{"formula": "amorphous Al₂O₃ with a surface OH density of 7.2 nm⁻²", "case": "band of the Al-O stretch of OH bonded to Al (one mode per cell) at the reacting site after the step O-H* + HfCl4 → O-HfCl3* + HCl, 1.1 nm² cell", "xc": "GGA-PBEsol", "remark": "one small patch, and a learned potential made the glass; other bonds also changed, which the equation doesn't show; the product may have lower forms", "mean length of the stretching bonds [Å]": 1.701}
{"formula": "aqueous cleavage of the Si-C bond of SiF₃-C₂H₅ (a cluster model of a low-k film, as made or after a plasma) by HF", "case": "3 further explicit waters, etchant at 1 mol/L, associative path", "xc": "ωB97M-V/C-PCM//B3LYP-D4", "remark": "this method missed its lab check", "Gibbs energy barrier at 25 °C (largest rise from the reactants or any minimum reached first) [kJ/mol]": 144.8, "log10 of the Eyring rate per bond in s⁻¹ (25 °C, 1 mol/L of etchant)": -12.6}